Compound & Space group & Case & Functional & Remark & Result \\
\hline
RhFe$_{7}$ & Im$\bar{3}$m & - & PBEsol+DMFT & - & largest lasting magnetic moment of any d shell in the paramagnetic regime 2.295 μB; maximum instantaneous local moment of a d shell 2.617 μB \\
Pb$_{3}$InZr$_{5}$ & P6$_{3}$/mcm & Sn-for-In substitution, 1/4 substitution & PET-OMat-S (machine-learned potential) & - & substitution energy E$_{sub}$ -0.59 eV \\
V2MoAu & - & (100) film, about 9 Å thick (on the ordered crystal's own axes), with Cu for the outermost Au & r2SCAN & doubtful & D(E) averaged from about 0.2 eV below to about 0.2 eV above E$_{F}$ 0.781 states/eV per atom; electron spin polarization in an energy window around E$_{F}$ 24.21 %; maximum spin magnetic moment on a single atom 2.223 μB \\
Sc$_{3}$Y$_{3}$MgSe$_{8}$ & R$\bar{3}$m & - & PBEsol & - & D(E) averaged from about 0.4 eV below to about 0.4 eV above E$_{F}$ 0.306 states/eV per atom \\
Zn$_{2}$AuRu & P4/mmm & neutral Zn on the Au site, 32-atom simulation cell, with respect to the elemental phases & PBEsol & - & formation energy E$_{f}$ 0.00 eV \\
GeBiGaTe$_{4}$ & C2/m & two-dimensional structure, 2-layer slab & HSE06 & - & computed energy gap 0.56 eV \\
WTa$_{6}$C$_{7}$ & P$\bar{1}$ & neutral H in an interstitial position, calculated in a cell of 42 atoms & optPBE-vdW & - & D(E) averaged from about 0.4 eV below to about 0.4 eV above E$_{F}$ 0.326 states/eV per atom \\
TiZr$_{4}$HfSc$_{2}$ & P4/mmm & neutral Ti on the Sc site (next to 4 Ti and 8 Zr), 32-atom simulation cell, with respect to the elemental phases & r2SCAN & - & formation energy E$_{f}$ 0.05 eV \\
In$_{2}$Ni$_{4}$Sr & I4/mcm & Pb-for-In substitution, 1/8 substitution & rev-vdW-DF2 & - & D(E) averaged from about 0.4 eV below to about 0.4 eV above E$_{F}$ 0.936 states/eV per atom \\
FrLiMgTe2 & I-4m2 & - & r2SCAN & - & cell length a 4.675 Å; cell parameter along the c axis 15.97 Å \\
ZnCaAsCl & R$\bar{3}$m & two-dimensional structure, 2-layer slab & r2SCAN+D4 & - & conduction band minimum below the vacuum level 3.72 eV \\
GaAuSc(11$\bar{2}$0) surface & P6$_{3}$/mmc & film thickness 4.4 Å & LDA & - & D(E) averaged from about 0.2 eV below to about 0.2 eV above E$_{F}$ 0.946 states/eV per atom \\
ZnBaGe & - & (11$\bar{2}$0)-oriented film, ~9 Å thick, outermost Ba replaced by Sr & r2SCAN & - & conduction band minimum below the vacuum level 3.35 eV \\
InZr$_{5}$(010) surface & Cmmm & film thickness 6.8 Å & LDA & - & computed energy gap 0.00 eV \\
Pt$_{2}$Co(001) surface & I4$_{1}$/amd & film thickness 17.2 Å & PBEsol & - & magnetization M 0.89 μB per atom \\
Y$_{4}$P$_{3}$Se & I4/mmm & - & LDA & - & D(E) averaged from about 0.4 eV below to about 0.4 eV above E$_{F}$ 0.234 states/eV per atom \\